First-principles data

Q: What does r²SCAN+U give for Sr3Mn2CmO8 (Amm2)?
A: The site moments (Cm) is -6.43 μB.

Q: What does DFT (r2SCAN) give for FeMnSiTi (F-43m, no. 216)?
A: The site moments (Ti) is -0.27 μB, the site moments (Mn) is 0.83 μB, the site moments (Fe) is 0.53 μB and the site moments (Si) is -0.03 μB.

Q: What does r²SCAN+U+rVV10 give for Cl6KMgV (C2/c, no. 15)?
A: The site moments (V) is 1.75 μB.

Q: What does DFT (r2SCAN) give for GaSe8Ti3V (R3m, no. 160)?
A: The site moments (Ti) is -0.07 μB and the site moments (V) is 2.03 μB.

Task: estimate the DFT (r2SCAN) result for EuAl2CmO6 (Imm2, no. 44).
Answer: site moments (Eu) 6.05 μB and site moments (Cm) 6.38 μB

Q: What does DFT (r2SCAN) give for CeY4N5 (I4/m)?
A: The site moments (Ce) is 0.38 μB.

Task: estimate the r²SCAN+U result for Eu2F8U (I4/mmm, no. 139).
Answer: site moments (Eu) 6.51 μB and site moments (U) 2.28 μB

Q: What does r²SCAN+U give for KTi(SO4)2·H2O (P21/m)?
A: The site moments (Ti) is 0.73 μB.

Task: estimate the r²SCAN+U result for RbPuSnCl6 (P312).
Answer: site moments (Pu) 4.72 μB

Task: estimate the DFT (r2SCAN) result for CaFeAl3 (Pm-3m).
Answer: site moments (Ca) 0.08 μB and site moments (Fe) 0.98 μB

Q: What does DFT (r2SCAN) give for ordered V2Ge0.5Si0.5N (P-6m2, no. 187)?
A: The site moments (Ge) is -0.03 μB.

Q: What does DFT (r2SCAN) give for In2Rh2O7 (Fd-3m)?
A: The site moments (Rh) is 0.53 μB.

Task: estimate the DFT (r2SCAN) result for Co15Mn2Sc2 (R-3m, no. 166).
Answer: site moments (Sc) -0.37 μB and site moments (Mn) 3.47 μB

Task: estimate the r²SCAN+U result for Cu3Ni4O12Zr (Im-3, no. 204).
Answer: site moments (Cu) 0.33 μB, site moments (Ni) 1.14 μB and site moments (O) -0.06 μB

Task: estimate the r²SCAN+U result for Cs2F6GaV (R-3m, no. 166).
Answer: site moments (V) 1.55 μB

Task: estimate the DFT (r2SCAN) result for Y3Ni8Rh (R-3m).
Answer: site moments (Rh) 0.08 μB

Q: What does r²SCAN+U give for Ba4NiO12Os2 (R-3m, no. 166)?
A: The site moments (Ni) is 1.74 μB and the site moments (Os) is 0.43 μB.

Q: What does r²SCAN+U+rVV10 give for BaBr6K2Mn (P21/c, no. 14)?
A: The site moments (Mn) is 4.57 μB.

Q: What does DFT (r2SCAN) give for Al4La3Ni4 (I-43m, no. 217)?
A: The site moments (La) is 0.06 μB and the site moments (Ni) is 0.25 μB.

Task: estimate the DFT (r2SCAN) result for AgO4Ru (I-4, no. 82).
Answer: site moments (Ru) 0.41 μB and site moments (O) 0.08 μB

Q: What does r²SCAN+U give for MnRhAsO6 (P-31c)?
A: The site moments (Mn) is 3.85 μB, the site moments (Rh) is -0.53 μB and the site moments (O) is -0.11 μB.

Q: What does r²SCAN+rVV10 give for AgMnSrTe3 (P21/m, no. 11)?
A: The site moments (Mn) is 4.19 μB.

Task: estimate the DFT (r2SCAN) result for Al4Ir3Mn (Pmmm, no. 47).
Answer: site moments (Mn) 3.10 μB

Task: estimate the DFT (r2SCAN) result for CaNbRu (P4/nmm, no. 129).
Answer: site moments (Ca) 0.05 μB, site moments (Nb) 0.07 μB and site moments (Ru) 0.08 μB

Q: What does r²SCAN+rVV10 give for RbPuSnSe3 (P21/m)?
A: The site moments (Pu) is 4.80 μB.

Task: estimate the r²SCAN+rVV10 result for BaCl8Gd2 (C2/m, no. 12).
Answer: site moments (Gd) 6.97 μB

Task: estimate the DFT (r2SCAN) result for F2O2Rb2 (P21/c, no. 14).
Answer: site moments (O) 0.57 μB

Task: estimate the r²SCAN+U+rVV10 result for Cl8Np2V (C2/m, no. 12).
Answer: site moments (Np) 3.66 μB and site moments (V) -2.49 μB

Q: What does r²SCAN+rVV10 give for CoFeRb2Se4 (Fddd, no. 70)?
A: The site moments (Co) is -2.16 μB and the site moments (Fe) is 3.25 μB.

Q: What does DFT (r2SCAN) give for vanadium digermanide (P6222, no. 180)?
A: The site moments (V) is 0.43 μB.

Task: estimate the DFT (r2SCAN) result for C3Ga3Mn4Mo2 (C2/c, no. 15).
Answer: site moments (Mo) 0.05 μB

Task: estimate the DFT (r2SCAN) result for Fe2Ir3Zn (P4/mmm, no. 123).
Answer: site moments (Fe) 3.43 μB